Relaxed structures from a DFT study of these cases, among others:
- tricarbonyl(trimethylenemethane)ruthenium adsorbed on a full inhibitor layer of aniline (bound by aniline + OH* → C6H6N* + H2O; 3.6 per nm²) on wurtzite CoO(0001) with 5.7 bridging OH per nm² (a model of cobalt's native oxide)
- the reaction Ru(tmm)(CO)3 → C7H5O3Ru* + H* (by C-H scission, and then H2O leaves to the gas; Ru(tmm)(CO)3 = tricarbonyl(trimethylenemethane)ruthenium) at a full inhibitor layer of aniline (bound by aniline + OH* → C6H6N* + H2O; 3.6 per nm²) on wurtzite CoO(0001) with 5.7 bridging OH per nm² (a model of cobalt's native oxide)
- the reaction Ru(tmm)(CO)3 → Ru(tmm)(CO)2* + CO (Ru(tmm)(CO)3 = tricarbonyl(trimethylenemethane)ruthenium) at a full inhibitor layer of aniline (bound by aniline + OH* → C6H6N* + H2O; 3.6 per nm²) on wurtzite CoO(0001) with 5.7 bridging OH per nm² (a model of cobalt's native oxide)
- the reaction O-H* + Ru(tmm)(CO)3 → O-Ru(CO)3(tmm·H)* (Ru(tmm)(CO)3 = tricarbonyl(trimethylenemethane)ruthenium) at a full inhibitor layer of aniline (bound by aniline + OH* → C6H6N* + H2O; 3.6 per nm²) on wurtzite CoO(0001) with 5.7 bridging OH per nm² (a model of cobalt's native oxide)
- the reaction [C6H6N]* + Ru(tmm)(CO)3 → [C6H6N]Ru(tmm)(CO)2* + CO (Ru(tmm)(CO)3 = tricarbonyl(trimethylenemethane)ruthenium) at a full inhibitor layer of aniline (bound by aniline + OH* → C6H6N* + H2O; 3.6 per nm²) on wurtzite CoO(0001) with 5.7 bridging OH per nm² (a model of cobalt's native oxide)
- tricarbonyl(trimethylenemethane)ruthenium adsorbed on a full inhibitor layer of aniline (bound by aniline + OH* → C6H6N* + H2O; 3.6 per nm²), less one molecule per cell, on wurtzite CoO(0001) with 5.7 bridging OH per nm² (a model of cobalt's native oxide)
- the reaction O-H* + Ru(tmm)(CO)3 → O-Ru(CO)3(tmm·H)* (Ru(tmm)(CO)3 = tricarbonyl(trimethylenemethane)ruthenium) at a full inhibitor layer of aniline (bound by aniline + OH* → C6H6N* + H2O; 3.6 per nm²), less one molecule per cell, on wurtzite CoO(0001) with 5.7 bridging OH per nm² (a model of cobalt's native oxide)
- the reaction Ru(tmm)(CO)3 → C7H5O3Ru* + H* (by C-H scission, and then H2O leaves to the gas; Ru(tmm)(CO)3 = tricarbonyl(trimethylenemethane)ruthenium) at a full inhibitor layer of aniline (bound by aniline + OH* → C6H6N* + H2O; 3.6 per nm²), less one molecule per cell, on wurtzite CoO(0001) with 5.7 bridging OH per nm² (a model of cobalt's native oxide)

They can include metastable forms and reference structures, such as a clean host or a free molecule. Learned potentials proposed many of the starting structures, and made any amorphous part.

A slab (C37Co48H47N5O54Ru), relaxed in r2SCAN+rVV10 with the first 40 atoms held:
192
Lattice="12.7368 0 0 -6.3684 11.0304 0 0 0 30" pbc="T T F"
H 1.754 0.906 6
H 8.122 0.905 6.001
H 0.161 3.662 6
H 6.529 3.664 6.001
H -1.429 6.42 6.001
H 4.937 6.42 6
H -3.023 9.176 6.001
H 3.343 9.177 6.001
O 1.616 0.841 6.953
O 7.983 0.842 6.953
O 4.662 0.851 7.036
O 11.029 0.853 7.035
O 0.023 3.599 6.952
O 3.07 3.609 7.035
O 6.391 3.6 6.953
O 9.437 3.61 7.036
O -1.568 6.356 6.953
O 1.477 6.366 7.035
O 4.799 6.357 6.953
O 7.845 6.368 7.035
O -3.161 9.113 6.953
O -0.115 9.124 7.035
O 3.206 9.114 6.953
O 6.253 9.125 7.036
Co -0.131 1.685 7.573
Co 6.237 1.686 7.574
Co -1.722 4.443 7.574
Co 4.645 4.444 7.575
Co -3.314 7.199 7.574
Co 3.053 7.201 7.575
Co -4.906 9.958 7.574
Co 1.461 9.959 7.574
Co 3.227 1.888 7.74
Co 9.595 1.89 7.74
Co 1.635 4.645 7.739
Co 8.002 4.647 7.74
Co 0.044 7.403 7.741
Co 6.411 7.405 7.74
Co -1.549 10.16 7.74
Co 4.818 10.162 7.739
O -0.058 1.81 9.537
O 6.324 1.88 9.505
O 3.142 7.282 9.533
O -3.139 7.383 9.536
O -4.741 10.107 9.509
O 1.545 10.091 9.495
O -1.648 4.633 9.571
O 4.649 4.615 9.567
O 3.199 1.827 9.693
O 9.512 1.892 9.673
O 1.535 4.514 9.689
O 7.906 4.601 9.668
O -0.051 7.273 9.671
O 6.287 7.337 9.675
O -1.627 10.093 9.682
O 4.746 10.169 9.697
Co 7.89 0.91 10.087
Co 3.127 9.136 10.061
Co 1.545 0.897 10.188
Co 6.257 3.705 10.175
Co 7.988 6.495 10.176
Co -0.029 9.134 10.249
Co 6.412 9.22 10.216
Co 4.806 0.904 10.32
Co -0.105 3.633 10.257
Co 9.511 3.732 10.343
Co 1.541 6.376 10.306
Co 4.705 6.415 10.328
Co 11.091 1.016 10.36
Co 3.127 3.65 10.404
Co -1.645 6.445 10.42
Co -3.225 9.18 10.367
O 7.971 0.772 12.004
O 3.194 9.08 12.016
O 1.586 0.922 12.105
O 6.249 3.733 12.114
O 7.986 6.521 12.098
O 0.037 9.091 12.148
O 6.335 9.323 12.141
O -0.143 3.463 12.216
O 1.58 6.307 12.224
O 4.989 0.911 12.263
O 10.93 1.036 12.35
O 9.421 3.731 12.328
O 4.791 6.503 12.343
O -3.269 9.2 12.276
O 3.057 3.584 12.414
O -1.598 6.504 12.389
Co 4.702 10.173 12.373
Co -1.611 4.651 12.626
Co 1.619 10 12.591
Co 6.568 1.912 12.729
Co 3.24 1.647 12.778
Co 4.67 4.627 12.816
Co 7.801 4.749 12.822
Co 3.094 7.311 12.811
Co 6.457 7.474 12.842
Co 0.024 1.645 12.94
Co 9.269 1.851 12.968
Co 1.372 4.488 12.98
Co -1.596 10.004 12.963
Co -3.285 7.408 13.088
Co -4.848 10.234 13.281
Co 0.305 7.461 13.433
O 3.257 0.092 14.084
H -1.429 3.199 14.226
O 7.648 8.356 14.152
H 5.342 3.431 14.339
N 7.797 2.242 14.386
O -0.935 8.769 14.433
N 0.095 0.447 14.549
H 8.048 3.218 14.567
N 0.498 5.056 14.644
N 7.298 5.276 14.635
H 1.352 10.103 14.577
H 5.563 11 14.61
H 5.9 0.362 14.676
C 2.049 7.551 14.685
C 2.994 8.642 14.782
H -1.835 7.388 14.861
C 2.406 9.959 14.857
H 3.298 0.288 15.026
C 5.112 4.276 14.998
H 2.56 6.617 14.985
H 3.016 10.849 14.972
H 1.095 5.705 15.142
H -2.32 5.807 15.081
H 7.933 5.931 15.076
N -2.647 6.772 15.065
H 7.616 8.245 15.108
H 2.128 1.953 15.282
C -1.276 3.491 15.266
H -0.82 9.057 15.343
C 6.195 5.117 15.394
H 3.175 3.5 15.478
C 6.193 0.84 15.607
C 7.193 1.822 15.592
C -0.266 4.416 15.595
C 4.176 8.477 15.575
H 4.897 9.281 15.638
H 4.587 7.48 15.678
C 3.971 4.155 15.805
H -3.285 9.216 15.837
C 0.507 0.692 15.861
H 10.006 2.082 15.946
C 1.63 1.49 16.127
C 10.74 2.823 16.247
C -3.144 7.138 16.348
C 6.055 5.787 16.638
C -3.432 8.476 16.618
H -1.652 10.813 16.746
C 5.506 0.527 16.77
C 7.47 2.475 16.803
H 8.199 3.276 16.813
Ru 2.291 8.75 16.752
H 5.272 10.655 16.827
C 12.553 0.186 16.976
C -0.083 4.683 16.97
C 3.86 4.828 17.004
H 6.868 6.416 16.982
H 9.653 5.145 17.135
H 0.671 5.41 17.256
C -3.32 6.181 17.343
C 0.455 8.731 17.308
C 2.07 1.721 17.421
C 4.943 5.617 17.425
H 2.953 2.329 17.579
C -1.771 3.073 17.592
H 2.983 4.705 17.623
O -0.579 8.577 17.774
C -0.808 4.018 17.941
C -3.882 8.849 17.876
C 2.812 10.17 17.89
C 5.802 1.172 17.966
C 6.787 2.153 17.966
C 2.527 7.464 18.14
H -4.093 9.892 18.075
C 0.239 0.439 18.27
H 10.416 2.53 18.35
H 4.909 6.112 18.388
C 1.38 1.196 18.51
O 9.469 0.002 18.585
C -3.771 6.561 18.6
H 5.257 0.929 18.87
H 7.018 2.691 18.879
C -4.056 7.894 18.872
H -0.616 4.236 18.986
H 12.397 0.045 19.099
O 2.579 6.815 19.082
H 8.839 5.806 19.368
H 1.717 1.389 19.521
H -4.406 8.191 19.854

A slab (C37Co48H45N5O53Ru), relaxed in r2SCAN+rVV10 with the first 40 atoms held:
189
Lattice="12.7368 0 0 -6.3684 11.0304 0 0 0 30" pbc="T T F"
H 1.754 0.906 6
H 8.122 0.905 6.001
H 0.161 3.662 6
H 6.529 3.664 6.001
H -1.429 6.42 6.001
H 4.937 6.42 6
H -3.023 9.176 6.001
H 3.343 9.177 6.001
O 1.616 0.841 6.953
O 7.983 0.842 6.953
O 4.662 0.851 7.036
O 11.029 0.853 7.035
O 0.023 3.599 6.952
O 3.07 3.609 7.035
O 6.391 3.6 6.953
O 9.437 3.61 7.036
O -1.568 6.356 6.953
O 1.477 6.366 7.035
O 4.799 6.357 6.953
O 7.845 6.368 7.035
O -3.161 9.113 6.953
O -0.115 9.124 7.035
O 3.206 9.114 6.953
O 6.253 9.125 7.036
Co -0.131 1.685 7.573
Co 6.237 1.686 7.574
Co -1.722 4.443 7.574
Co 4.645 4.444 7.575
Co -3.314 7.199 7.574
Co 3.053 7.201 7.575
Co -4.906 9.958 7.574
Co 1.461 9.959 7.574
Co 3.227 1.888 7.74
Co 9.595 1.89 7.74
Co 1.635 4.645 7.739
Co 8.002 4.647 7.74
Co 0.044 7.403 7.741
Co 6.411 7.405 7.74
Co -1.549 10.16 7.74
Co 4.818 10.162 7.739
O -0.061 1.743 9.522
O 6.351 1.914 9.498
O -1.634 4.63 9.549
O 3.167 7.289 9.535
O -3.127 7.391 9.517
O -4.781 10.086 9.51
O 1.495 10.089 9.525
O 4.656 4.612 9.577
O 3.166 1.837 9.692
O 9.52 1.907 9.685
O 1.535 4.497 9.674
O 7.967 4.607 9.679
O 6.294 7.293 9.671
O 0.011 7.363 9.687
O -1.645 10.124 9.692
O 4.714 10.128 9.686
Co 7.899 0.925 10.102
Co 3.088 9.138 10.09
Co 1.54 0.865 10.213
Co -0.111 3.582 10.167
Co 6.297 3.745 10.169
Co 8.003 6.502 10.206
Co 6.384 9.172 10.227
Co 4.808 0.958 10.27
Co 1.573 6.363 10.258
Co -1.606 6.452 10.326
Co -3.255 9.174 10.332
Co -0.073 9.194 10.349
Co 11.08 0.967 10.355
Co 3.129 3.658 10.409
Co 9.557 3.741 10.407
Co 4.716 6.412 10.366
O 7.971 0.771 12.025
O 1.635 0.848 12.13
O -0.114 3.278 12.079
O 6.333 3.827 12.106
O 8.131 6.607 12.109
O 3.091 9.052 12.057
O 6.284 9.189 12.132
O 5.002 1.086 12.212
O 1.58 6.191 12.175
O -3.287 9.237 12.247
O 10.916 0.923 12.334
O -1.417 6.469 12.256
O -0.175 9.222 12.343
O 3.073 3.615 12.438
O 9.553 3.768 12.393
O 4.779 6.501 12.382
Co 4.689 10.056 12.383
Co 1.545 10.015 12.639
Co 6.629 2.013 12.713
Co 3.227 1.708 12.796
Co -1.419 4.582 12.773
Co 4.709 4.635 12.825
Co 7.926 4.816 12.832
Co 3.054 7.26 12.826
Co -1.766 10.254 12.827
Co 0.019 1.537 12.916
Co 9.324 1.853 12.947
Co 1.302 4.358 12.901
Co 0.165 7.4 13.039
Co 6.545 7.373 13.025
Co -3.072 7.453 13.021
Co -4.88 10.185 13.301
O 3.323 0.134 14.109
H 5.468 3.527 14.325
N -0.089 4.76 14.345
O 7.352 8.554 14.329
N 7.89 2.323 14.357
N 0.074 0.349 14.498
H 8.203 3.279 14.545
N 7.217 5.574 14.5
H 5.586 10.826 14.546
H 0.131 5.722 14.603
C 1.568 7.426 14.598
H 5.942 0.493 14.659
H 10.947 2.717 14.7
H -1.999 6.085 14.719
C 2.609 8.423 14.727
H 1.127 10.055 14.653
N -2.466 6.988 14.778
H 1.975 6.434 14.862
C 2.169 9.795 14.867
H 3.429 0.314 15.049
C 5.2 4.326 15.026
H 7.898 6.168 14.966
H 2.877 10.608 14.99
H 7.767 8.329 15.172
H 1.953 2.012 15.319
C 6.209 5.267 15.365
C 3.798 8.122 15.484
H 4.598 8.853 15.525
C 6.26 0.96 15.59
C 7.287 1.911 15.568
C -1.343 3.086 15.621
H 3.411 3.31 15.623
C -0.416 4.126 15.564
H 4.118 7.089 15.55
C 0.521 0.504 15.81
C 4.136 4.067 15.899
H -3.292 9.256 15.882
C 1.547 1.406 16.124
C -2.934 7.144 16.065
C -3.373 8.394 16.539
H -2.655 5.084 16.629
C 6.102 5.897 16.627
H 0.833 5.418 16.73
Ru 2.004 8.545 16.723
H 5.498 10.135 16.671
H -1.581 10.948 16.748
C 5.585 0.653 16.762
C 7.606 2.548 16.775
C 11.017 2.533 16.838
H 8.366 3.323 16.778
C 0.119 4.603 16.768
H 10.301 1.721 16.856
H 6.876 6.596 16.93
C 6.307 10.828 16.874
C -2.987 6.059 16.967
C 4.035 4.72 17.109
C 1.984 1.573 17.429
C 0.206 8.759 17.391
C 5.052 5.616 17.474
H 2.784 2.274 17.637
H 3.215 4.51 17.781
C -3.826 8.545 17.842
C 6.935 2.235 17.948
C 2.746 9.862 17.854
C 5.922 1.281 17.955
C -1.204 3.032 18.027
C -0.281 4.073 17.983
O -0.777 8.789 17.967
C 2.176 7.194 18.053
H -4.118 9.528 18.181
C -6.02 11.027 18.182
C -3.439 6.221 18.265
H 5.013 6.105 18.441
C 1.384 0.876 18.473
O 3.184 10.682 18.522
C -3.871 7.466 18.717
H 5.389 1.042 18.867
H 7.198 2.756 18.861
H 0.131 4.475 18.901
H 9.283 5.362 18.928
H 11.233 2.601 18.974
O 2.243 6.49 18.954
H 6.225 10.479 18.979
H 1.712 1.028 19.494
H -4.219 7.596 19.735

A slab (C31Co48H42N4O55Ru), relaxed in r2SCAN+rVV10 with the first 40 atoms held:
181
Lattice="12.7368 0 0 -6.3684 11.0304 0 0 0 30" pbc="T T F"
H 1.754 0.906 6
H 8.122 0.905 6.001
H 0.161 3.662 6
H 6.529 3.664 6.001
H -1.429 6.42 6.001
H 4.937 6.42 6
H -3.023 9.176 6.001
H 3.343 9.177 6.001
O 1.616 0.841 6.953
O 7.983 0.842 6.953
O 4.662 0.851 7.036
O 11.029 0.853 7.035
O 0.023 3.599 6.952
O 3.07 3.609 7.035
O 6.391 3.6 6.953
O 9.437 3.61 7.036
O -1.568 6.356 6.953
O 1.477 6.366 7.035
O 4.799 6.357 6.953
O 7.845 6.368 7.035
O -3.161 9.113 6.953
O -0.115 9.124 7.035
O 3.206 9.114 6.953
O 6.253 9.125 7.036
Co -0.131 1.685 7.573
Co 6.237 1.686 7.574
Co -1.722 4.443 7.574
Co 4.645 4.444 7.575
Co -3.314 7.199 7.574
Co 3.053 7.201 7.575
Co -4.906 9.958 7.574
Co 1.461 9.959 7.574
Co 3.227 1.888 7.74
Co 9.595 1.89 7.74
Co 1.635 4.645 7.739
Co 8.002 4.647 7.74
Co 0.044 7.403 7.741
Co 6.411 7.405 7.74
Co -1.549 10.16 7.74
Co 4.818 10.162 7.739
O -0.078 1.861 9.537
O 6.361 1.873 9.506
O 4.675 4.528 9.543
O -3.171 7.34 9.531
O 3.226 7.35 9.483
O 1.509 10.049 9.53
O -4.785 10.152 9.54
O -1.68 4.576 9.552
O 3.143 1.823 9.708
O 9.528 1.838 9.666
O 1.578 4.572 9.68
O 7.908 4.625 9.677
O -0.065 7.339 9.704
O 6.358 7.4 9.685
O -1.561 10.108 9.702
O 4.812 10.12 9.669
Co 3.165 9.198 10.099
Co 1.481 0.946 10.248
Co 7.918 0.884 10.152
Co -0.08 3.689 10.216
Co 6.299 3.685 10.229
Co 4.769 6.376 10.151
Co 1.612 6.463 10.173
Co -3.213 9.179 10.173
Co 4.805 0.954 10.274
Co -1.658 6.375 10.325
Co 7.969 6.479 10.297
Co 11.102 0.927 10.357
Co 3.13 3.656 10.414
Co 9.472 3.667 10.363
Co -0.008 9.163 10.433
Co 6.399 9.245 10.372
O 3.247 9.107 12.001
O 7.944 0.725 12.051
O 4.893 6.239 12.082
O 1.782 6.55 12.084
O -3.157 9.129 12.117
O 1.4 1.044 12.234
O 4.898 1.038 12.228
O 6.322 3.683 12.166
O 0.035 3.755 12.169
O 7.967 6.582 12.241
O 11.035 0.836 12.277
O 9.285 3.603 12.285
O -1.596 6.249 12.293
O 6.458 9.313 12.341
O 3.018 3.633 12.431
O -0.059 9.087 12.465
Co 3.42 7.347 12.667
Co 1.693 9.973 12.74
Co 3.148 1.74 12.819
Co -0.23 1.936 12.809
Co 6.591 1.868 12.79
Co -1.73 4.361 12.786
Co 6.32 7.406 12.82
Co -4.645 10.217 12.774
Co -1.664 10.188 12.816
Co 4.722 4.507 12.856
Co 7.834 4.732 12.919
Co 1.496 4.787 12.944
Co 0.045 7.145 12.902
Co -3.135 7.373 12.97
Co 4.709 10.038 13.056
Co 9.361 1.64 13.257
O 3.186 0.038 14.006
O 4.769 8.076 14.034
O 11.066 2.763 14.104
O 3.042 10.688 14.109
N 0.957 6.057 14.424
H 1.751 6.704 14.442
H 0.307 10.579 14.377
N 7.623 2.057 14.541
H 5.481 3.279 14.531
N 7.273 5.268 14.72
N -2.661 7.155 14.802
H 7.756 3.012 14.876
H -1.627 2.984 15.037
C 5.111 4.189 15.007
H -1.987 6.413 14.977
H 4.793 7.772 14.951
H -3.12 10.973 14.964
H 7.866 5.978 15.143
H -4.48 9.079 15.092
H 2.914 10.696 15.063
O 6.102 10.992 15.136
C 6.495 0.032 15.335
C 6.089 5.179 15.361
H 3.219 3.278 15.477
C 6.994 1.33 15.556
H 0.121 3.808 15.569
C 3.9 4.09 15.723
C 0.592 5.885 15.77
C -3.178 7.607 15.986
C -4.12 8.657 16.029
C 11.898 0.121 16.123
H -0.988 9.383 16.064
C 0.171 4.646 16.258
H 1.034 7.918 16.298
C -0.604 10.373 16.294
C 5.741 6.064 16.423
H 3.194 9.142 16.547
C 3.589 4.968 16.735
H 6.478 6.802 16.735
C 0.73 6.947 16.675
C 6.741 1.887 16.826
H 7.085 2.895 17.032
O 9.683 3.022 17
C 4.536 5.946 17.082
H -2.105 6.207 17.218
C -2.793 7.044 17.223
C -4.572 9.163 17.239
H -5.269 9.991 17.243
H 1.936 10.316 17.219
C 10.11 1.995 17.268
H 2.66 4.889 17.281
C 2.924 9.876 17.301
C -0.851 10.947 17.537
C -0.067 4.472 17.617
Ru 10.935 0.328 17.749
C 6.02 1.193 17.788
H 5.207 8.604 17.838
H 4.315 6.612 17.91
H -0.368 3.5 17.983
C 0.508 6.765 18.029
H -1.435 10.416 18.279
C -3.264 7.546 18.423
C 0.112 5.52 18.513
C -4.149 8.624 18.45
C 4.883 9.313 18.588
C 3.526 9.762 18.591
H 5.825 1.672 18.742
H 0.636 7.602 18.707
C -0.375 1.05 18.797
H 8.634 0.281 19.43
H -2.933 7.09 19.35
H -4.5 9.032 19.39
O 0.486 1.387 19.471
H 5.439 9.303 19.517
C 3.238 10.838 19.487
H -0.059 5.368 19.572
H 3.741 10.87 20.445

A slab (C31Co48H42N4O55Ru), relaxed in r2SCAN+rVV10 with the first 40 atoms held:
181
Lattice="12.7368 0 0 -6.3684 11.0304 0 0 0 30" pbc="T T F"
H 1.754 0.906 6
H 8.122 0.905 6.001
H 0.161 3.662 6
H 6.529 3.664 6.001
H -1.429 6.42 6.001
H 4.937 6.42 6
H -3.023 9.176 6.001
H 3.343 9.177 6.001
O 1.616 0.841 6.953
O 7.983 0.842 6.953
O 4.662 0.851 7.036
O 11.029 0.853 7.035
O 0.023 3.599 6.952
O 3.07 3.609 7.035
O 6.391 3.6 6.953
O 9.437 3.61 7.036
O -1.568 6.356 6.953
O 1.477 6.366 7.035
O 4.799 6.357 6.953
O 7.845 6.368 7.035
O -3.161 9.113 6.953
O -0.115 9.124 7.035
O 3.206 9.114 6.953
O 6.253 9.125 7.036
Co -0.131 1.685 7.573
Co 6.237 1.686 7.574
Co -1.722 4.443 7.574
Co 4.645 4.444 7.575
Co -3.314 7.199 7.574
Co 3.053 7.201 7.575
Co -4.906 9.958 7.574
Co 1.461 9.959 7.574
Co 3.227 1.888 7.74
Co 9.595 1.89 7.74
Co 1.635 4.645 7.739
Co 8.002 4.647 7.74
Co 0.044 7.403 7.741
Co 6.411 7.405 7.74
Co -1.549 10.16 7.74
Co 4.818 10.162 7.739
O -0.045 1.852 9.538
O 6.379 1.88 9.5
O 4.682 4.497 9.543
O 3.202 7.331 9.485
O -3.174 7.366 9.544
O 1.489 10.055 9.528
O -4.778 10.155 9.541
O -1.668 4.595 9.554
O 3.13 1.822 9.711
O 9.526 1.843 9.661
O 1.584 4.57 9.682
O 7.903 4.621 9.678
O -0.066 7.337 9.715
O 6.344 7.387 9.677
O -1.58 10.094 9.702
O 4.777 10.105 9.656
Co 4.753 6.352 10.118
Co 3.133 9.183 10.089
Co 7.922 0.883 10.16
Co 4.81 0.953 10.228
Co -0.072 3.685 10.207
Co 1.6 6.448 10.202
Co 1.496 0.926 10.302
Co 11.113 0.925 10.301
Co 6.305 3.674 10.259
Co 9.483 3.675 10.345
Co -1.668 6.392 10.34
Co 7.971 6.478 10.272
Co -3.231 9.197 10.252
Co 6.391 9.253 10.327
Co 3.13 3.651 10.43
Co -0.022 9.167 10.437
O 4.849 6.197 12.047
O 3.197 9.061 11.987
O 7.965 0.715 12.056
O 1.749 6.503 12.126
O 11.049 0.8 12.211
O 4.94 1.06 12.163
O 0.028 3.724 12.159
O 6.344 3.665 12.202
O 7.937 6.569 12.226
O -3.165 9.183 12.194
O 1.438 0.999 12.298
O 9.317 3.612 12.263
O -1.632 6.279 12.337
O 6.452 9.331 12.268
O 3.009 3.654 12.452
O -0.054 9.099 12.478
Co 3.386 7.309 12.672
Co 6.263 7.413 12.672
Co 3.179 1.758 12.804
Co 6.606 1.832 12.834
Co -0.216 1.881 12.781
Co -1.716 4.363 12.772
Co 1.69 9.976 12.775
Co -1.63 10.236 12.823
Co 4.737 4.483 12.879
Co 7.861 4.731 12.899
Co 0.043 7.166 12.907
Co 1.446 4.764 12.988
Co -3.176 7.382 12.964
Co 4.694 10.017 12.958
Co -4.681 10.203 13.04
Co 9.41 1.627 13.223
O 3.418 0.188 14.021
O 4.763 8.065 13.959
O 11.104 2.688 14.06
O 3.097 10.671 14.087
N 7.732 2.13 14.496
N 0.801 6.079 14.486
H 7.21 8.387 14.49
H 5.596 3.256 14.645
H 1.686 6.565 14.646
H 7.861 3.12 14.716
N 7.43 5.212 14.765
H 0.421 10.665 14.813
N -3.034 7.655 14.889
H 4.804 7.8 14.886
H 3.351 0.142 14.982
H -1.513 2.68 15.014
C 5.228 4.21 15.022
H 2.985 10.654 15.042
H -1.42 4.721 15.078
H 8.017 5.964 15.126
C -4.945 9.097 15.072
C 6.21 5.215 15.338
H 6.144 10.465 15.298
H 3.274 3.412 15.429
H -2.192 7.365 15.376
C -3.655 8.675 15.517
C 3.958 4.232 15.632
C -5.583 10.217 15.621
C 6.994 0.16 15.745
C 7.467 1.482 15.701
C 0.127 6.061 15.715
C -1.041 5.314 15.902
C 5.814 6.203 16.285
C 3.589 5.24 16.499
O 10.703 0.92 16.581
H 6.545 6.951 16.581
C -3.1 9.397 16.604
C -4.956 10.974 16.603
H 1.461 7.457 16.667
C 4.549 6.209 16.835
C 0.565 6.855 16.79
C 7.642 2.141 16.934
H 7.967 3.178 16.926
H 0.052 9.517 16.939
H 0.945 0.833 17.006
H 2.611 5.245 16.959
H -2.15 9.071 17.012
C 0.401 10.543 16.951
C -1.752 5.368 17.093
C -3.728 10.523 17.108
H -2.674 4.804 17.181
C 10.953 1.309 17.631
H 4.296 6.978 17.559
H 3.126 0.046 17.906
C -0.141 6.898 17.983
C 7.393 1.497 18.136
C -1.309 6.159 18.148
C 6.972 0.17 18.16
O 1.063 3.616 18.586
H 0.222 7.525 18.791
C 0.158 2.985 18.883
H 7.524 2.04 19.064
H -1.868 6.207 19.074
H 0.416 10.696 19.101
H 6.08 10.217 19.214
Ru 11.433 1.849 19.391
C 10.117 3.218 19.608
O 9.312 4.014 19.778
H 3.683 10.426 19.812
C 12.648 0.026 19.869
H 0.956 0.237 20.059
C 10.316 0.227 20.454
C 11.679 0.39 20.855
H 9.531 0.593 21.104
C -0.777 1.604 21.558
H 0.253 1.845 21.791
H 11.213 1.999 22.236
